crystal, space group, theory, remark, ΔEf [eV per atom]
Fe2RuSr3O9, P4/mmm, rMS-RPBEl, doubtful, -1.78